{"compound": "Mn2Ti2CSi2", "space_group": "No. 139", "method": "DFT (PBEsol)", "magnetization M [μ_B/atom]": 0.27}
{"compound": "HgVS2", "space_group": "Pmc21", "system": "spins alternating (100) planes", "method": "rVV10", "magnetization M [μ_B/atom]": 0.00}
{"compound": "GaFe", "space_group": "No. 221", "method": "r2SCAN meta-GGA", "remark": "doubtful: it relaxed to a cell whose proportions differ from the given one's by over 8%", "magnetization M [μ_B/atom]": 1.13}
{"compound": "Y2TiLi6", "space_group": "No. 191", "method": "HISS", "magnetization M [μ_B/atom]": 0.21}
{"compound": "V2CoNi2Si4", "space_group": "No. 156", "method": "MGGAC", "magnetization M [μ_B/atom]": 0.17}
{"compound": "LiEuBi", "space_group": "No. 194", "system": "fixed LiBaBi cell", "method": "DFT (PBEsol)", "magnetization M [μ_B/atom]": 2.33}
{"compound": "Cs2MnCl5Br", "space_group": "No. 107", "system": "spin spiral, turn angle 120°", "method": "BLYP", "magnetization M [μ_B/atom]": 0.00}
{"compound": "EuCo4P3", "space_group": "P4/mmm", "system": "-1% biaxial strain in the (001) plane", "method": "r2SCAN meta-GGA", "magnetization M [μ_B/atom]": 0.86}
{"compound": "NbNi7", "space_group": "Fm-3m", "method": "r2SCAN meta-GGA", "magnetization M [μ_B/atom]": 0.28}
{"compound": "Ba3MnSb2O6", "space_group": "P-3m1", "method": "PBEsol+SOC", "magnetization M [μ_B/atom]": 0.37}
{"compound": "MnNiZn2", "space_group": "No. 139", "system": "at p = 3 GPa", "method": "HISS", "remark": "doubtful: it relaxed to a cell whose proportions differ from the given one's by over 8%", "magnetization M [μ_B/atom]": 1.17}
{"compound": "VNbSe2Te2", "space_group": "No. 187", "method": "DFT (PBEsol)", "magnetization M [μ_B/atom]": 0.16}
{"compound": "Fe3SnCd2", "space_group": "No. 123", "system": "fixed Fe3GaCd2 cell", "method": "TASK", "magnetization M [μ_B/atom]": 1.37}
{"compound": "Ni2Cu4Al", "space_group": "R3m", "system": "-2.4% biaxial strain in the (0001) plane", "method": "DFT (PBEsol)", "magnetization M [μ_B/atom]": 0.04}
{"compound": "Sc2Fe2CoAl", "space_group": "No. 12", "system": "biaxially strained by -1% in the (100) plane", "method": "r2SCAN meta-GGA", "magnetization M [μ_B/atom]": 0.64}
{"compound": "half-Heusler VCoSb", "system": "parallel magnetic moments", "method": "DFT-LDA", "magnetization M [μ_B/atom]": 0.32, "expt.": "VCoSb (C1b, F-43m): saturation moment per atom 0.06 μB (annealed at 850 C, weak itinerant ferromagnet, static magnetization)"}